Computed values

1. N₂H₄* dissociating to NH₂NH* + H* on Ir(111) at 2.5 Me-amd/nm², 1.61 nm² cell, Me-amd: N,N'-dimethylacetamidinate: harmonic transition-state theory on r²SCAN+rVV10//rev-vdW-DF2 (remark: the same calculation in rev-vdW-DF2 missed its lab check on clean surfaces' barriers) log10 of the rate constant of the forward reaction in s⁻¹ at 200 °C 6.7, log10 of the rate constant of the forward reaction in s⁻¹ at 300 °C 7.7, log10 of the rate constant of the forward reaction in s⁻¹ at 400 °C 8.4, log10(k_rev/s⁻¹) at 300 °C, per site at unit coverages 4.6
2. HCN* → CN* + H* on Rh(100): harmonic transition-state theory on r²SCAN+rVV10//rev-vdW-DF2 (remark: the same calculation in rev-vdW-DF2 missed its lab check on barriers) log10 of the rate constant of the forward reaction in s⁻¹ at 200 °C 8.5, log10 of the rate constant of the forward reaction in s⁻¹ at 300 °C 9.4, log10 of the rate constant of the forward reaction in s⁻¹ at 400 °C 10.0, log10(k_rev/s⁻¹) at 300 °C, per site at unit coverages 5.8, reactive sticking coefficient at 300 °C (log10) 0.0
3. the reaction RuOF4* → RuOF3* + F* on Ru(0001) precovered with 7.9 CO per nm², 1.02 nm² cell: harmonic transition-state theory on optB88-vdW//rev-vdW-DF2 (remark: the same calculation in rev-vdW-DF2 missed its lab check on clean surfaces' barriers; may be too fast, as any rise to the separated fragments isn't counted) log10 of the rate constant of the forward reaction in s⁻¹ at 200 °C 9.7, log10 of the rate constant of the forward reaction in s⁻¹ at 300 °C 10.4, log10 of the rate constant of the forward reaction in s⁻¹ at 400 °C 10.8, log10 of the reactive sticking probability at 300 °C, assuming no blocking by the layer 0.0
4. reaction MoH2(EtCp)2* → MoH2(cyclo[C(CH2CH2)CHCHCHCH])(EtCp)* + H* on Mo(110) precovered with 9.1 NH per nm², 1.75 nm² cell: harmonic transition-state theory on rev-vdW-DF2 (remark: this method missed its lab check on clean surfaces' barriers; the layer rearranges into a higher form than its reference, and a lower one may exist; an adsorbate's ring lies on the surface, and has nearly left its metal; the layer has a lower arrangement that the search missed; the program warned about an electronic state; may be too fast, as any rise to the separated fragments isn't counted) log10 of the rate constant of the forward reaction in s⁻¹ at 200 °C 1.1, log10 of the rate constant of the forward reaction in s⁻¹ at 300 °C 3.0, log10 of the rate constant of the forward reaction in s⁻¹ at 400 °C 4.3
5. reaction AlCl3* → AlCl2* + Cl* on Al-terminated RuAl(100) precovered with 1.9 tmm per nm², 1.07 nm² cell, tmm: trimethylenemethane: harmonic transition-state theory on optB88-vdW//rev-vdW-DF2 (remark: the same calculation in rev-vdW-DF2 missed its lab check on clean surfaces' barriers; the saddle has no imaginary mode on a rigid slab; the saddle is mainly another motion than the bond's breaking; may be too fast, as any rise to the separated fragments isn't counted) log10 of the rate constant of the forward reaction in s⁻¹ at 200 °C 1.3, log10 of the rate constant of the forward reaction in s⁻¹ at 300 °C 3.2, log10 of the rate constant of the forward reaction in s⁻¹ at 400 °C 4.6, log10 of the reactive sticking probability at 300 °C, assuming no blocking by the layer 0.0
6. the reaction SiH2I2* → SiHI2* + H* on Si-terminated tetragonal MoSi2(112) precovered with 1.8 C6H6 per nm², 1.65 nm² cell: harmonic transition-state theory on rev-vdW-DF2 (remark: this method missed its lab check on clean surfaces' barriers) log10 of the rate constant of the forward reaction in s⁻¹ at 200 °C 9.4, log10 of the rate constant of the forward reaction in s⁻¹ at 300 °C 9.9, log10 of the rate constant of the forward reaction in s⁻¹ at 400 °C 10.2, log10 of the reactive sticking probability at 300 °C, assuming no blocking by the layer -1.1